Calculated properties

Compound & Case & Functional & Remark & Log10 of the high-pressure rate constant in s⁻¹ (200 °C) & Log10 of the high-pressure rate constant in s⁻¹ (300 °C) & Log10 of the high-pressure rate constant in s⁻¹ (400 °C) \\
\hline
gas-phase reaction ZnCl(NHiPr) → ZnCl(NH2) + propene & - & transition-state theory on CCSD(T)//PBE0-D3(BJ) & not checked against measurements & -17.3 & -12.0 & -8.2 \\
gas-phase reaction BH3 → BH + H2 & - & transition-state theory on ωB97M(2)//ωB97M-V & not checked against measurements & -25.8 & -18.7 & -13.7 \\
gas-phase reaction P(OEt)3 → P(OH)(OEt)2 + C2H4 & - & transition-state theory on ωB97M-V//PBE0-D3(BJ) & not checked against measurements & -14.5 & -9.6 & -6.1 \\
the gas-phase reaction SnH3(hmds) → SnH2 + SiMe3(NHSiMe3) & hmds: bis(trimethylsilyl)amido & transition-state theory on ωB97M(2)//PBE0-D3(BJ) & not checked against measurements & -9.2 & -5.3 & -2.6 \\
gas-phase reaction Sc(iBu)3 → ScH(iBu)2 + Me2C=CH2 & - & transition-state theory on CCSD(T)//PBE0-D3(BJ) & not checked against measurements; the saddle lies below the separated products & 5.1 & 6.6 & 7.6 \\
the gas-phase reaction SnMe3(iPr) → SnHMe3 + propene & - & transition-state theory on PBE0-D3(BJ) & not checked against measurements & -22.3 & -16.0 & -11.6 \\
gas-phase reaction ZnMe(NHiPr) → ZnHMe + HN=CMe2 & - & transition-state theory on ωB97M(2)//PBE0-D3(BJ) & not checked against measurements & -5.6 & -2.4 & -0.1 \\
gas-phase reaction Si(NEtMe)4 → SiH(NEtMe)3 + MeN=CHMe & - & transition-state theory on PBE0-D3(BJ) & not checked against measurements & -21.6 & -15.5 & -11.2 \\
the gas-phase reaction SiF3(OEt) → SiF3(OH) + C2H4 & - & transition-state theory on CCSD(T)//PBE0-D3(BJ) & not checked against measurements & -14.3 & -9.4 & -5.9 \\
gas-phase reaction Li(NEt2) → LiH + EtN=CHMe & - & transition-state theory on r2SCAN-D4//PBE0-D3(BJ) & not checked against measurements; the saddle lies below the separated products & 2.3 & 5.1 & 7.0 \\
gas-phase reaction Sn(NiPr2)4 → SnH(NiPr2)3 + iPrN=CMe2 & - & transition-state theory on PBE0-D3(BJ) & not checked against measurements & -13.0 & -8.4 & -5.1 \\
gas-phase reaction Ge(OEt)4 → GeH(OEt)3 + MeCHO & - & transition-state theory on ωB97M(2)//PBE0-D3(BJ) & not checked against measurements & -15.8 & -10.7 & -7.1 \\
gas-phase reaction Ge(vinyl)Cl3 → GeHCl3 + C2H2 & - & transition-state theory on r2SCAN-D4//PBE0-D3(BJ) & not checked against measurements & -29.9 & -22.3 & -17.0 \\
gas-phase reaction TiCpH(OMe)2 → TiCp(OMe) + MeOH & - & transition-state theory on r2SCAN-D4//PBE0-D3(BJ) & not checked against measurements; the saddle lies below the separated products; the products need a change of spin & -11.2 & -6.8 & -3.7 \\
the gas-phase reaction Zr(NMe2)3(NiPr2) → Zr(NHiPr)(NMe2)3 + propene & - & transition-state theory on ωB97M-V//PBE0-D3(BJ) & not checked against measurements & -18.0 & -12.5 & -8.7 \\
gas-phase reaction GeEtCl3 → GeHCl3 + C2H4 & - & transition-state theory on r2SCAN-D4//PBE0-D3(BJ) & not checked against measurements & -25.9 & -19.2 & -14.4 \\
gas-phase reaction Si(OtBu)4 → Si(OH)(OtBu)3 + Me2C=CH2 & - & transition-state theory on ωB97M-V//PBE0-D3(BJ) & not checked against measurements & -11.3 & -6.8 & -3.6 \\
gas-phase reaction Si(NEtMe)(OMe)3 → Si(NHMe)(OMe)3 + C2H4 & - & transition-state theory on ωB97M(2)//PBE0-D3(BJ) & not checked against measurements & -19.1 & -13.4 & -9.4 \\
the gas-phase reaction Nb(NtBu)(NEt2)3 → Nb(NtBu)(NHEt)(NEt2)2 + C2H4 & - & transition-state theory on PBE0-D3(BJ) & not checked against measurements & -16.3 & -11.1 & -7.4 \\
the gas-phase reaction AlH2Me → AlH + CH4 & - & transition-state theory on CCSD(T)//PBE0-D3(BJ) & not checked against measurements & -20.0 & -14.0 & -9.8 \\
gas-phase reaction In(OiPr)3 → InH(OiPr)2 + Me2CO & - & transition-state theory on PBE0-D3(BJ) & not checked against measurements & 1.0 & 3.4 & 5.1 \\
gas-phase reaction TaCl4(NMe2) → TaHCl4 + MeN=CH2 & - & transition-state theory on CCSD(T)//PBE0-D3(BJ) & not checked against measurements; the saddle lies below the separated products & -7.4 & -3.9 & -1.4 \\
the gas-phase reaction SnH3(OiPr) → SnH3(OH) + propene & - & transition-state theory on PBE0-D3(BJ) & not checked against measurements & -13.5 & -8.7 & -5.3 \\
gas-phase reaction TaF4(NHtBu) → TaF4(NH2) + Me2C=CH2 & - & transition-state theory on ωB97M(2)//PBE0-D3(BJ) & not checked against measurements & -11.5 & -6.9 & -3.7 \\